Simulation summary

NaAg3HfTe4 (sodium silver hafnium telluride) (P-43m, No. 215), [001] axis strained by +2.4%, remaining dimensions unchanged by AK13 -> mean electron effective mass 1.76 electron masses
ScInO3 (scandium indium oxide) (P6_3/mmc, No. 194) by LDA -> mean electron effective mass 0.30 electron masses